First-principles data

- Y3Rh2Sb3 in I4/mmm: r²SCAN highest magnetic moment on any atom 0.55 μ_B, magnetization 0.00 T, abs((N_↑ − N_↓)/(N_↑ + N_↓)) at E_F 0.00 %, energy advantage of parallel spin alignment over the best alternative arrangement -9 meV per magnetic atom
- MgGa2TiO6 in Pna21: r²SCAN theoretical E_gap 3.84 eV
- Nb₆WBi in Pm-3, (2 1 0) slab: r²SCAN surface energy 2.22 J/m²
- SrAl2O4 in P63: diffusion Monte Carlo on cohesion (with LDA's fixed nodes, against r²SCAN) change in cohesive energy on going from DFT to diffusion QMC -0.03 eV/atom
- MgFe4O5 in P-1: r²SCAN+U V/N 10.1 Å³/atom
- Y3ZrP4 in R-3m: the RPA on formation and cohesion (on r²SCAN's orbitals) (remark: from hcp Zr) formation energy from exact exchange plus RPA correlation (EXX+RPA) -1.75 eV/atom
- Ge₂Bi₅ in P3: r²SCAN+rVV10 density 8.60 g/cm³, energy above the convex hull of competing phases 56 meV per atom, cohesive energy (E_coh) 2.92 eV/atom
- Mo₂CrB₂ in P4/mbm, double counting: fixed, kelvin: 600: PBEsol+DMFT at 600 K with a fixed double counting, paramagnetic theoretical paramagnetic-phase band gap from dynamical mean-field theory 0.0 eV, DMFT quasiparticle mass enhancement m*/m_b 1.30, γ per formula unit (DMFT) 10.4 mJ/(mol K²), DMFT local moment m_loc on long timescales 0.50 μ_B, equal-time local moment from DMFT 1.98 μ_B
- BiNi₃O₆ in Pc: r²SCAN+U+rVV10 (remark: the magnetic order is undecided) highest magnetic moment on any atom 1.70 μ_B, magnetization 0.11 T, abs((N_↑ − N_↓)/(N_↑ + N_↓)) at E_F 100 %, energy advantage of parallel spin alignment over the best alternative arrangement -6 meV per magnetic atom
- Bi₂VO₄ in P-1: r²SCAN+U+rVV10 density 7.78 g/cm³, energy above the convex hull of competing phases 49 meV per atom, N(E_F) 0.05 per eV per atom
- Ru₃Ge₂ in I4/mmm: r²SCAN magnetic moment per atom 0.00 μ_B/atom
- AlWO5 in Pc: HSE06+D3 theoretical E_gap 1.71 eV
- BaAgZnO₃ in P4/nmm: r²SCAN formation energy -1.31 eV/atom
- Sr2CaH6 in Pnma: r²SCAN magnetic moment per atom 0.00 μ_B/atom
- Ni₂ZrS₄ in P2/m: r²SCAN+rVV10 formation energy -1.04 eV/atom
- MnAlO₂(BO₃) in P2₁/c: r²SCAN+U V/N 8.4 Å³/atom
- Pr3Lu3CrSbTe in P-62m: r²SCAN incompressibility 55 GPa
- AlCr₄SiS₈ in Pmc2₁: r²SCAN+U highest magnetic moment on any atom 3.53 μ_B, magnetization 0.65 T, abs((N_↑ − N_↓)/(N_↑ + N_↓)) at E_F 100 %, energy advantage of parallel spin alignment over the best alternative arrangement 19 meV per magnetic atom
- SrMg4O5 in Immm: r²SCAN density 4.00 g/cm³, energy above the convex hull of competing phases 92 meV per atom, cohesive energy (E_coh) 5.17 eV/atom
- τ4-FeAl₃Si₂ in Pbcn: r²SCAN V/N 14.2 Å³/atom
- MnFeCo2Al3 in I4mm: r²SCAN highest magnetic moment on any atom 2.88 μ_B, magnetization 0.00 T, abs((N_↑ − N_↓)/(N_↑ + N_↓)) at E_F 0.00 %, energy advantage of parallel spin alignment over the best alternative arrangement -20.8 meV per magnetic atom
- Co₂GaF₇ in P6₃/mmc: r²SCAN+U highest magnetic moment on any atom 2.56 μ_B, magnetization 0.00 T, energy advantage of parallel spin alignment over the best alternative arrangement -7 meV per magnetic atom
- V₃In in Pm-3n: r²SCAN magnetic moment per atom 0.00 μ_B/atom
- V₃W₅Cu₂ in P4mm: r²SCAN highest magnetic moment on any atom 0.97 μ_B, magnetization 0.00 T, abs((N_↑ − N_↓)/(N_↑ + N_↓)) at E_F 5 %